First-principles data

According to r2SCAN, for the best-conducting or the mean polarisation, Ca6N14Ta7 (R-3, No. 148) has an E_pl of the lowest plasmon mode (best-conducting or average polarization) of 1.74 eV.
According to strained cells' stresses (r2SCAN+rVV10), Pb4STe3 (R-3m, No. 166) (temperature: 600, bands: hse06, carriers: holes, doping: 19) has a longitudinal elastic constant supplied to AMSET of 85 GPa.
According to r2SCAN meta-GGA, Ti2TlC (P63/mmc) has a formation energy per atom of -0.68 eV/atom.
According to HSE06 hybrid DFT, calcite-type gallium borate has a calculated E_g (direct) of 6.26 eV and a calculated E_g (with SOC) of 6.25 eV.
According to r2SCAN+rVV10, MoTe12W5 (P-62m, No. 189) (temperature: 300) has a phonon thermal conductivity κ_ph in the direction where it is highest, from the Boltzmann equation with r2SCAN at 300 K of 23.80 W m⁻¹ K⁻¹, a lattice contribution to the thermal conductivity at 300 K (directional average, single isotope per element, r2SCAN + BTE) of 17.04 W m⁻¹ K⁻¹, a four-phonon (4ph) share of scattering among the phonons responsible for heat transport at 300 K from the Peierls–Boltzmann equation in r2SCAN of 3.2 %, a phonon mean-free-path at a normalised accumulated thermal conductivity of 0.5 at 300 K (Peierls–Boltzmann equation, r²SCAN) of 136.3 nm, a lattice contribution to the thermal conductivity along a at 300 K (Boltzmann transport, r2SCAN functional) of 23.80 W m⁻¹ K⁻¹ and a b-axis κ_l at T = 300 K obtained by solving the BTE with the r²SCAN functional of 23.80 W m⁻¹ K⁻¹.
According to r2SCAN meta-GGA, a (101) slab of dinickel boride (I4/mcm, No. 140) (spin-paired calculation) has a work function φ of 4.89 eV.
According to r2SCAN meta-GGA, GdCoO3 (R-3c) has a theoretical density of 8.43 g/cm^3, a decomposition energy (negative if stable) of 26 meV atom⁻¹ and an E_coh per atom of 5.97 eV/atom. As measured, GdCoO3 (perovskite, Pnma) has a density of 8.397 g/cm³ (from unit-cell volume).
At the r2SCAN+rVV10, from the Fermi surface level, rock-salt YTe (Fm-3m) shows an average plasma frequency of 5.93 eV.
At the r2SCAN+rVV10 level, diamminecadmium chloride (Cmm2, No. 35) shows a formation energy per atom of -0.74 eV/atom. When Cd(NH3)2Cl2 (Cmmm) is measured, the formation enthalpy is -152 kcal/mol, or -0.5992 eV/atom (298 K).
According to DFT (PBEsol), AlCu2Zn (P3m1, No. 156) has a theoretical density of 6.78 g/cm^3 and a density of states at the Fermi level of 0.23 per eV per atom.
According to r2SCAN, with independent particles, Al4C5Hf2 (R-3m, No. 166) has a film extinction coefficient at 248 nm of 1.39 and an index of refraction of the film at 248 nm of 3.06.
According to r2SCAN's bands fitted to HSE06's (with spin-orbit coupling), BrClNa2Rb2Sb2Sn2 (R3m, No. 160) (temperature: 600, bands: hse06, carriers: electrons, doping: 19) has a band-gap energy of the bands employed, from HSE06 with spin-orbit coupling (SOC) of 1.45 eV.
At the r2SCAN meta-GGA level, copper antimony ditelluride (R3m, No. 160) shows a theoretical density of 6.27 g/cm^3 and an E_coh per atom of 2.80 eV/atom.
At the r2SCAN, of the electrons alone, at long wavelengths level, Li2S3Ti (C2/m, No. 12) shows an optical birefringence of 0.684 and an optical index n of 3.012.
At the AMSET without the carriers' screening of phonons (r2SCAN's bands fitted to HSE06's, with spin-orbit coupling) level, In2KSe3TeTl (P21, No. 4) (temperature: 600, bands: hse06, carriers: electrons, doping: 19) shows an AMSET-calculated electron mobility μ_e at 600 K of 10 cm²/Vs, an AMSET-calculated n-type mobility at 600 K along the axis with the second-highest mobility of 7 cm²/Vs, a relative contribution of polar optical phonons to electron scattering in the pure crystal at 600 K of 97 %, an inverse electron lifetime due to polar phonons in the impurity-free crystal at 600 K of 321.8 per ps, a μ_n from AMSET at 600 K and 10¹⁹ electrons/cm³ of 10 cm²/Vs and an n-type electrical conductivity from AMSET at a carrier density of 10¹⁹ cm⁻³ and T = 600 K of 16 S/cm.
According to strained cells' levels (r2SCAN, without spin-orbit coupling), InSe4Tl3 (I-42m, No. 121) (temperature: 600, bands: hse06, carriers: electrons, doping: 19) has an electron deformation potential of 1.2 eV.
At the r2SCAN+rVV10 level, CdCs2Se4Si (Fddd, No. 70) shows a magnetic moment per atom of 0.00 μ_B/atom.
At the r2SCAN meta-GGA level, Al2Cu2Dy (I4/mmm, No. 139) shows a resistivity ρ at 300 K of 11.1 μΩ-cm.
At the r2SCAN meta-GGA level, LiBeSc2Ti4N7 (R3m) shows a magnetic moment per atom of 0.00 μ_B/atom.
At the r2SCAN meta-GGA level, chalcopyrite BeP2Si shows a phonon thermal conductivity κ_ph in the direction where it is highest, from the Boltzmann equation with r2SCAN at 300 K of 131.02 W m⁻¹ K⁻¹ and a r2SCAN isotope effect P = (κ_pure − κ_nat)/κ_nat on the lattice thermal conductivity at 300 K of 1.8 %.
At the DD-r2SCANH level, BeAl5C2N3 (R3m) shows a calculated bandgap of 3.51 eV.
At the r2SCAN meta-GGA level, a (132) slab of Al3Fe2LiRu6 (Immm, No. 71) shows a γ_surf of 2.39 J/m².
According to r2SCAN meta-GGA, K2Na2O (P63/mmc, No. 194) (spin-paired calculation) has a V/N of 38.8 A^3/atom.
At the AMSET without the carriers' screening of phonons (r2SCAN's bands fitted to HSE06's, with spin-orbit coupling) level, AgInSiTe4 (I-4) (temperature: 900, bands: hse06, carriers: electrons, doping: 19) shows an AMSET-calculated electron mobility μ_e at 900 K of 21 cm²/Vs, an AMSET-calculated n-type mobility at 900 K along the axis with the second-highest mobility of 24 cm²/Vs, a relative contribution of polar optical phonons to electron scattering in the pure crystal at 900 K of 87 %, an inverse electron lifetime due to polar phonons in the impurity-free crystal at 900 K of 121.7 per ps, a μ_n from AMSET at 900 K and 10¹⁹ electrons/cm³ of 18 cm²/Vs and an n-type electrical conductivity from AMSET at a carrier density of 10¹⁹ cm⁻³ and T = 900 K of 29 S/cm.